Computed values

## Mg2PbS2Se2Sn (#8), under uniaxial strain of -1% in the [001] direction
DFT (PBEsol) results
softest optical mode frequency at q = 0 (negative if unstable): 54.92 1/cm

## Mg5Pd (#189)
HSE06 hybrid DFT results
volume per atom: 19.6 Å3/atom

## Al2NY6 (#225)
SCAN+rVV10 results
formation energy from the elements: -0.66 eV/atom

## MgScZr2 (#25)
SevenNet-l3i5 (machine-learned potential) results
softest optical mode frequency at q = 0 (negative if unstable): 82.52 1/cm

## BaSrAg4Ge2Si2 (Amm2), +4.5% biaxial strain in the (001) plane
DFT (PBEsol) results
remark: without LO-TO splitting
maximum zone-center phonon frequency (no LO-TO splitting): 308 1/cm

## CdHgS2 (I-42d), +1.5% biaxial strain in the (100) plane
optB88-vdW results
strain-induced change in total energy: 1.230 meV/atom
average in-plane stress (tensile positive): 0.493 GPa

## HfLi2MgSe4 (#10)
PET-OMAD-S+D3(BJ) (machine-learned potential) results
remark: without LO-TO splitting
maximum zone-center phonon frequency (no LO-TO splitting): 318 1/cm

## CdI6Sr2 (#162)
HSE06+D3 results
lattice constant a: 7.998 angstrom
c lattice constant: 7.187 angstrom
ρ: 4.376 g/cm^3
mean nearest-neighbour (NN) spacing: 3.092 angstrom
minimum first-shell distance around Cd: 3.038 angstrom
longest Cd–neighbour distance in the first coordination sphere: 3.038 angstrom

## GePd3Pt3Si2 (#174)
r2SCAN meta-GGA results
volume per atom: 14.7 Å3/atom

## CH4 (C2/c), at 6 GPa
r2SCAN+D3(BJ) results
softest optical mode frequency at q = 0 (negative if unstable): 141.5 1/cm

## Bi4Te4SeS (P2/m), on the lattice of Sn4Te4SeS
r2SCAN+rVV10 results
softest optical mode frequency at q = 0 (negative if unstable): 41.03 1/cm

## ordered Mo0.25W0.75 (#71), biaxial ε∥ = +2%, (010) plane
optB88-vdW results
softest optical mode frequency at q = 0 (negative if unstable): 105.9 1/cm

## AuIn2SbTe2 (#119)
PET-OMAD-S (machine-learned potential) results
elastic stiffness coefficient c44: 11.19 GPa
Poisson's ratio from the Hill-averaged bulk and shear moduli: 0.388
aggregate compressional wave velocity VP: 3.017 km/s
transverse elastic wave velocity in the polycrystal: 1.289 km/s
θD from the mean sound velocity: 134.7 K

## Au2C2N2OS (#6), biaxial ε∥ = +2%, (001) plane
PET-OMat-S+D3(BJ) (machine-learned potential) results
volume per atom: 18.2 Å3/atom

## aluminum orthoniobate (AlNbO4) (#119), biaxial ε∥ = -2%, (001) plane
r2SCAN meta-GGA results
theoretical min. direct gap: 2.115 eV

## InSc3Te6Tl2 (#12)
PET-OMat-S (machine-learned potential) results
transverse elastic wave velocity in the polycrystal: 1.853 km/s
θD from the mean sound velocity: 192.7 K